Compound & Space group & Method & Remark & Formation energy [eV/atom] \\
\hline
AlIn$_4$P$_2$Sb$_3$ & No. 5 & HSE06 & doubtful: it includes the strain energy of another functional's geometry & -0.28 \\
Sn2SeTe & Cm & LDA & - & -0.32 \\
Sr3FeRuO8 & R3m & MS0 & doubtful: it includes the strain energy of another functional's geometry & -2.05 \\
Zr$_2$HfSe$_3$Te$_3$ & No. 156 & TM & doubtful: it includes the strain energy of another functional's geometry & -1.15 \\
Bi$_2$LaCu$_2$Ag & No. 164 & PBEsol & - & -0.23 \\
Al$_6$NiPtTi$_4$ & No. 44 & PBEsol & - & -0.55 \\
TeAsI & No. 156 & PET-MAD-S 1.6+D3(BJ) (machine-learned potential) & - & -0.26 \\
In$_6$AsN$_5$ & No. 157 & PBEsol & - & 0.04 \\
Al$_2$Te$_5$ & No. 15 & rVV10 & - & -0.30 \\
Pt$_2$BaP & No. 141 & HSE06 & - & -1.08 \\
AlGa$_2$F$_6$ & No. 12 & HSE06 & doubtful: it includes the strain energy of another functional's geometry & -2.69 \\
GaScRbF$_7$ & No. 71 & r2SCAN & - & -3.48 \\
Gd2Rh3Al & R-3m & HSE06 & - & -1.03 \\
Al$_3$CuCo & No. 107 & RPA@r2SCAN & - & -0.23 \\
Ga$_3$ZnAu$_2$ & No. 132 & PET-OMAD-S (machine-learned potential) & - & -0.22 \\
ZnRu$_3$Hf$_4$ & No. 123 & r2SCAN+rVV10 & - & -0.70 \\
GaMn$_2$VO$_6$ & No. 146 & r2SCAN & - & -2.23 \\
Al$_2$In$_5$As$_3$Sb$_4$ & No. 160 & r2SCAN & - & -0.31 \\
Ga$_2$Rb$_2$As$_2$O & No. 12 & r2SCAN & - & -1.00 \\
IrRu7 & Fm-3m & RPA@PBEsol & doubtful: it includes the strain energy of another functional's geometry & 0.05 \\
Al$_2$MgCo$_4$Mn & No. 47 & r2SCAN+rVV10 & doubtful: it includes the strain energy of another functional's geometry & -0.22 \\
Hg$_2$Pb$_2$SSe$_3$ & No. 156 & HSE06 & - & -0.31 \\
CdCoO2 & P4/mmm & HSE06 & doubtful: it includes the strain energy of another functional's geometry & -1.13 \\
B$_4$P$_3$As & No. 38 & SevenNet-l3i5 (machine-learned potential) & - & -0.31 \\
CoTaGe & No. 215 & MACE-MPA-0 (machine-learned potential) & - & -0.14 \\
Ga$_2$PdCo$_2$IrMn$_2$ & No. 42 & PBEsol & - & -0.25 \\
PtCoMnNb & No. 47 & PET-OMat-S (machine-learned potential) & - & -0.32 \\
ZrW$_3$S$_6$Te$_2$ & No. 44 & HSE06+D3(BJ) & - & -0.88 \\
Mn$_2$C & No. 58 & r2SCAN-L & doubtful: it includes the strain energy of another functional's geometry & -0.15 \\
Ni2F5 & C2/c & PBEsol & - & -1.59 \\
Hg2Ga2S3Se & R3m & LDA & doubtful: it includes the strain energy of another functional's geometry & -0.31 \\
Ni$_3$In$_2$As & No. 166 & PBEsol & - & -0.16 \\